DFT results

Task: estimate the r2SCAN result for interstitial Mn in B4C [Cm].
Answer: closest manganese–boron distance, charge state +2 2.04 Å, closest manganese–boron distance, charge state +1 2.02 Å, closest manganese–boron distance, charge state -1 1.90 Å and closest manganese–boron distance, charge state -2 1.93 Å